DFT results

ωB97M-V/SMD//B3LYP-D4 run on HO₂⁻-induced In–O scission in In(OH)₂(H₂O)-OIn(OH)₂(H₂O) (a cluster mimicking In₂O₃) in aqueous medium via a pathway that preserves the reagent's O–O bond, 3 added explicit waters, c(etchant) = 1 mol/L, via initial addition of the new group to the metal (remark: this method missed its lab check; the change with temperature is unreliable; the metal has fewer neighbors than in many solids, so may react far more easily than its film; the metal may hold too few waters; ωB97M-V's barriers on metals are below measured ones; forms with a further bridge, which can be much lower, were left out) finished: Gibbs energy barrier at 80 °C (largest rise from the reactants or any minimum reached first) = 40.9 kJ/mol, log10 of the Eyring rate per bond in s⁻¹ (80 °C, 1 mol/L of etchant) = 6.8
ωB97M-V/SMD//B3LYP-D4 run on aqueous cleavage of the Ga-O bond of [Ga(OH)3-OSi(OH)3]⁻ (a cluster model of a silicate of Ga) by water, microsolvated by 3 additional waters, hydrolysis in pure water (remark: this method missed its lab check; the change with temperature is unreliable; the metal has fewer neighbors than in many solids, so may react far more easily than its film; the metal may hold too few waters; ωB97M-V's barriers on metals are below measured ones; forms with a further bridge, which can be much lower, were left out) finished: Gibbs energy barrier at 80 °C (largest rise from the reactants or any minimum reached first) = 81.4 kJ/mol, log10 of the Eyring rate per bond in s⁻¹ (80 °C, in pure water) = 0.8, Gibbs energy barrier at 160 °C (largest rise from the reactants or any minimum reached first) = 97.7 kJ/mol, log10 of the Eyring rate per bond in s⁻¹ (160 °C, in pure water) = 1.2
ωB97M-V/SMD//B3LYP-D4 run on aqueous-phase Si–N bond breaking by H₃PO₄ in silicon nitride modeled by the Si(OH)₃-NH₂ cluster, associative pathway, 3 additional explicit waters, etchant concentration 1 mol/L (remark: this method missed its lab check; the change with temperature is unreliable; ωB97M-V's Si-N barriers are far below those from measured etch rates) finished: Gibbs energy barrier at 80 °C (largest rise from the reactants or any minimum reached first) = 26.2 kJ/mol, log10 of the Eyring rate per bond in s⁻¹ (80 °C, 1 mol/L of etchant) = 9.0, Gibbs energy barrier at 160 °C (largest rise from the reactants or any minimum reached first) = 31.9 kJ/mol, log10 of the Eyring rate per bond in s⁻¹ (160 °C, 1 mol/L of etchant) = 9.1
ωB97M-V/SMD//B3LYP-D4 run on Si–N bond-breaking reaction of Si(OH)₃-N(SiH₃)₂ (a cluster representing silicon nitride) with F⁻ and NH₄⁺ in water, associative mechanism, 3 additional explicit waters, preformed etchant complex at 1 mol/L (remark: this method missed its lab check; the change with temperature is unreliable; ωB97M-V's Si-N barriers are far below those from measured etch rates) finished: Gibbs energy barrier at 80 °C (largest rise from the reactants or any minimum reached first) = 68.4 kJ/mol, log10 of the Eyring rate per bond in s⁻¹ (80 °C, 1 mol/L of preassociated etchant) = 2.8
ωB97M-V/SMD//B3LYP-D4 run on aqueous-phase Si–N bond breaking by HF in silicon nitride modeled by the Si(NHSiH₃)F₂-NHSiH₃ cluster, associative pathway, 3 additional explicit waters, etchant concentration 1 mol/L (remark: this method missed its lab check; the change with temperature is unreliable; ωB97M-V's Si-N barriers are far below those from measured etch rates) finished: Gibbs energy barrier at 80 °C (largest rise from the reactants or any minimum reached first) = 50.6 kJ/mol, log10 of the Eyring rate per bond in s⁻¹ (80 °C, 1 mol/L of etchant) = 5.4
ωB97M-V/SMD//B3LYP-D4 run on aqueous cleavage of the Si-O bond of Si((CH2)3NH2)(OH)2-OSiH3 (a cluster model of a low-k film or a silane's monolayer) by HF2⁻, associative pathway, 3 additional explicit waters, etchant concentration 1 mol/L (remark: this method missed its lab check; the change with temperature is unreliable) finished: Gibbs energy barrier at 80 °C (largest rise from the reactants or any minimum reached first) = 54.7 kJ/mol, log10 of the Eyring rate per bond in s⁻¹ (80 °C, 1 mol/L of etchant) = 4.8
ωB97M-V/SMD//B3LYP-D4 run on Si–O bond cleavage in Si(OH)₃-OH by H₃PO₄ with H₃O⁺ in aqueous solution, associative mechanism, 3 additional explicit waters, preformed etchant complex at 1 mol/L (remark: this method missed its lab check; the change with temperature is unreliable) finished: Gibbs energy barrier at 80 °C (largest rise from the reactants or any minimum reached first) = 59.2 kJ/mol, log10 of the Eyring rate per bond in s⁻¹ (80 °C, 1 mol/L of preassociated etchant) = 4.1, Gibbs energy barrier at 160 °C (largest rise from the reactants or any minimum reached first) = 75.4 kJ/mol, log10 of the Eyring rate per bond in s⁻¹ (160 °C, 1 mol/L of preassociated etchant) = 3.9
ωB97M-V/SMD//B3LYP-D4 run on aqueous-phase Si–H bond breaking induced by HF₂⁻ in the SiH(GeH₃)₂–H cluster representing SiGe, associative pathway, 3 additional explicit waters, etchant concentration 1 mol/L (remark: this method missed its lab check; the change with temperature is unreliable) finished: Gibbs energy barrier at 80 °C (largest rise from the reactants or any minimum reached first) = 89.1 kJ/mol, log10 of the Eyring rate per bond in s⁻¹ (80 °C, 1 mol/L of etchant) = -0.3
ωB97M-V/SMD//B3LYP-D4 run on the aqueous cleavage of the Si-O bond of SiF3-OAs(OH)2 (a cluster model of arsenic-doped oxide) by acid hydrolysis with H3O⁺, 3 further explicit waters, etchant at 1 mol/L, associative path (remark: this method missed its lab check; the change with temperature is unreliable; probably too high, as the hydronium must stay beside the bond) finished: Gibbs energy barrier at 80 °C (largest rise from the reactants or any minimum reached first) = 72.2 kJ/mol, log10 of the Eyring rate per bond in s⁻¹ (80 °C, 1 mol/L of etchant) = 2.2, Gibbs energy barrier at 160 °C (largest rise from the reactants or any minimum reached first) = 91.3 kJ/mol, log10 of the Eyring rate per bond in s⁻¹ (160 °C, 1 mol/L of etchant) = 1.9
ωB97M-V/SMD//B3LYP-D4 run on the aqueous cleavage of the Si-Si bond of Si(SiH3)(SnH3)(OH)-SiH3 (a cluster model of SiGeSn) by OH⁻, 3 further explicit waters, etchant at 1 mol/L, associative path (remark: this method missed its lab check; the change with temperature is unreliable) finished: Gibbs energy barrier at 80 °C (largest rise from the reactants or any minimum reached first) = 51.0 kJ/mol, log10 of the Eyring rate per bond in s⁻¹ (80 °C, 1 mol/L of etchant) = 5.3
ωB97M-V/SMD//B3LYP-D4 run on Nb–O hydrolysis (cluster: NbO(OH)₂-ONbO(OH)₂, model for: Nb₂O₅, reagent and solvent: water), microsolvated by 3 additional waters, hydrolysis in pure water (remark: this method missed its lab check; the change with temperature is unreliable; the metal has fewer neighbors than in many solids, so may react far more easily than its film; the metal may hold too few waters; ωB97M-V's barriers on metals are below measured ones; forms with a further bridge, which can be much lower, were left out) finished: Gibbs energy barrier at 80 °C (largest rise from the reactants or any minimum reached first) = 52.7 kJ/mol, log10 of the Eyring rate per bond in s⁻¹ (80 °C, in pure water) = 5.1, Gibbs energy barrier at 160 °C (largest rise from the reactants or any minimum reached first) = 60.2 kJ/mol, log10 of the Eyring rate per bond in s⁻¹ (160 °C, in pure water) = 5.7
ωB97M-V/SMD//B3LYP-D4 run on breaking of the Si-O bond in a cluster model of SiO₂, Si(OSiH₃)₂(OH)-OSiH₃, on reaction with HF₂⁻ in the aqueous phase, associative pathway, 3 additional explicit waters, etchant concentration 1 mol/L (remark: this method missed its lab check; the change with temperature is unreliable) finished: Gibbs energy barrier at 80 °C (largest rise from the reactants or any minimum reached first) = 56.3 kJ/mol, log10 of the Eyring rate per bond in s⁻¹ (80 °C, 1 mol/L of etchant) = 4.5
ωB97M-V/SMD//B3LYP-D4 run on aqueous cleavage of the Si-O bond of SiH2(SiH3)-OH (a cluster model of silicon) by HF with H3O⁺, associative mechanism, 3 additional explicit waters, preformed etchant complex at 1 mol/L (remark: this method missed its lab check; the change with temperature is unreliable) finished: Gibbs energy barrier at 80 °C (largest rise from the reactants or any minimum reached first) = 55.5 kJ/mol, log10 of the Eyring rate per bond in s⁻¹ (80 °C, 1 mol/L of preassociated etchant) = 4.7
ωB97M-V/SMD//B3LYP-D4 run on the aqueous cleavage of the B-F bond of [B(OH)2F-F]⁻ by acid hydrolysis with H3O⁺, 3 further explicit waters, etchant at 1 mol/L, dissociative path (remark: this method missed its lab check; the change with temperature is unreliable) finished: Gibbs energy barrier at 80 °C (largest rise from the reactants or any minimum reached first) = 56.8 kJ/mol, log10 of the Eyring rate per bond in s⁻¹ (80 °C, 1 mol/L of etchant) = 4.5, Gibbs energy barrier at 160 °C (largest rise from the reactants or any minimum reached first) = 72.3 kJ/mol, log10 of the Eyring rate per bond in s⁻¹ (160 °C, 1 mol/L of etchant) = 4.2
ωB97M-V/SMD//B3LYP-D4 run on reaction Si(OSiH₃)₃-OH + HF + H₃PO₄ (aq, Si-O cleavage, SiO₂ cluster model), associative mechanism, 3 additional explicit waters, preformed etchant complex at 1 mol/L (remark: this method missed its lab check; the change with temperature is unreliable) finished: Gibbs energy barrier at 80 °C (largest rise from the reactants or any minimum reached first) = 66.5 kJ/mol, log10 of the Eyring rate per bond in s⁻¹ (80 °C, 1 mol/L of preassociated etchant) = 3.0, Gibbs energy barrier at 160 °C (largest rise from the reactants or any minimum reached first) = 84.0 kJ/mol, log10 of the Eyring rate per bond in s⁻¹ (160 °C, 1 mol/L of preassociated etchant) = 2.8
ωB97M-V/SMD//B3LYP-D4 run on aqueous cleavage of the Si-O bond of Si(OH)2-O in the ring Si(OH)2O(SiH2O)3 (a cluster model of SiO2) by OH⁻, associative pathway, 3 additional explicit waters, etchant concentration 1 mol/L (remark: this method missed its lab check; the change with temperature is unreliable) finished: Gibbs energy barrier at 80 °C (largest rise from the reactants or any minimum reached first) = 67.1 kJ/mol, log10 of the Eyring rate per bond in s⁻¹ (80 °C, 1 mol/L of etchant) = 2.9
ωB97M-V/SMD//B3LYP-D4 run on the aqueous oxidation of the Si-H bond of Si(OH)2F-H by H2O2, 3 further explicit waters, etchant at 1 mol/L, multistep oxidation (remark: this method missed its lab check; the change with temperature is unreliable) finished: Gibbs energy barrier at 80 °C (largest rise from the reactants or any minimum reached first) = 113.9 kJ/mol, log10 of the Eyring rate per bond in s⁻¹ (80 °C, 1 mol/L of etchant) = -4.0
ωB97M-V/SMD//B3LYP-D4 run on Si–Si cleavage step in silicon wet etching by aqueous HF/acetic acid (cluster model SiH₂(SiH₃)-SiH₃), associative mechanism, 3 additional explicit waters, preformed etchant complex at 1 mol/L (remark: this method missed its lab check; the change with temperature is unreliable) finished: Gibbs energy barrier at 80 °C (largest rise from the reactants or any minimum reached first) = 111.4 kJ/mol, log10 of the Eyring rate per bond in s⁻¹ (80 °C, 1 mol/L of preassociated etchant) = -3.6
ωB97M-V/SMD//B3LYP-D4 run on aqueous cleavage of the Si-O bond of Si(OH)3-OH by acetic acid, associative pathway, 3 additional explicit waters, etchant concentration 1 mol/L (remark: this method missed its lab check; the change with temperature is unreliable) finished: Gibbs energy barrier at 80 °C (largest rise from the reactants or any minimum reached first) = 80.0 kJ/mol, log10 of the Eyring rate per bond in s⁻¹ (80 °C, 1 mol/L of etchant) = 1.0
ωB97M-V/SMD//B3LYP-D4 run on acid hydrolysis of the Ge–O bond in the GeO₂ cluster model Ge(OH)₂F-OGe(OH)₃ by aqueous H₃O⁺, associative pathway, 3 additional explicit waters, etchant concentration 1 mol/L (remark: this method missed its lab check; the change with temperature is unreliable; probably too high, as the hydronium must stay beside the bond) finished: Gibbs energy barrier at 80 °C (largest rise from the reactants or any minimum reached first) = 62.2 kJ/mol, log10 of the Eyring rate per bond in s⁻¹ (80 °C, 1 mol/L of etchant) = 3.7, Gibbs energy barrier at 160 °C (largest rise from the reactants or any minimum reached first) = 81.3 kJ/mol, log10 of the Eyring rate per bond in s⁻¹ (160 °C, 1 mol/L of etchant) = 3.2
ωB97M-V/SMD//B3LYP-D4 run on the aqueous oxidation of the Si-Sn bond of SiF3-SnH3 (a cluster model of SiGeSn) by HO2⁻, 3 further explicit waters, etchant at 1 mol/L, multistep oxidation (remark: this method missed its lab check; the change with temperature is unreliable; B3LYP-D4 and ωB97M-V disagree, so the saddle may be misplaced) finished: Gibbs energy barrier at 80 °C (largest rise from the reactants or any minimum reached first, even off the path) = 42.9 kJ/mol, log10 of the Eyring rate per bond in s⁻¹ (80 °C, 1 mol/L of etchant) = 6.5
ωB97M-V/SMD//B3LYP-D4 run on aqueous-phase Si–N bond breaking by H₃PO₄ in silicon nitride modeled by the Si(NH₂)₂F-NHSiH₃ cluster, associative pathway, 4 additional explicit waters, etchant concentration 1 mol/L (remark: this method missed its lab check; the change with temperature is unreliable; probably overstates the barrier, as another protonated group would leave first; ωB97M-V's Si-N barriers are far below those from measured etch rates) finished: Gibbs energy barrier at 80 °C (largest rise from the reactants or any minimum reached first) = 34.2 kJ/mol, log10 of the Eyring rate per bond in s⁻¹ (80 °C, 1 mol/L of etchant) = 7.8, Gibbs energy barrier at 160 °C (largest rise from the reactants or any minimum reached first) = 33.8 kJ/mol, log10 of the Eyring rate per bond in s⁻¹ (160 °C, 1 mol/L of etchant) = 8.9
ωB97M-V/SMD//B3LYP-D4 run on F⁻-promoted Ge–Si bond hydrolysis of the SiGe cluster model GeH₂(SiH₃)-SiH₃ in water, with 3 extra water molecules treated explicitly, 1 mol L⁻¹ etchant, direct pathway involving no adduct (remark: this method missed its lab check; the change with temperature is unreliable; rough, as its top isn't a saddle; ωB97M-V's barriers for Ge and SiGe are far above those from measured etch rates) finished: Gibbs energy barrier at 80 °C (largest rise from the reactants or any minimum reached first) = 183.8 kJ/mol, log10 of the Eyring rate per bond in s⁻¹ (80 °C, 1 mol/L of etchant) = -14.3
ωB97M-V/SMD//B3LYP-D4 run on hydrolysis of the Ge-Ge bond in Ge(GeH₃)₂(OH)-GeH₃ (a cluster model of germanium) in aqueous solution, direct mechanism in pure water, no adduct, 3 extra explicit H2O (remark: this method missed its lab check; the change with temperature is unreliable; rough, as its top isn't a saddle; ωB97M-V's barriers for Ge and SiGe are far above those from measured etch rates) finished: Gibbs energy barrier at 80 °C (largest rise from the reactants or any minimum reached first) = 151.5 kJ/mol, log10 of the Eyring rate per bond in s⁻¹ (80 °C, in pure water) = -9.5, Gibbs energy barrier at 160 °C (largest rise from the reactants or any minimum reached first) = 164.9 kJ/mol, log10 of the Eyring rate per bond in s⁻¹ (160 °C, in pure water) = -6.9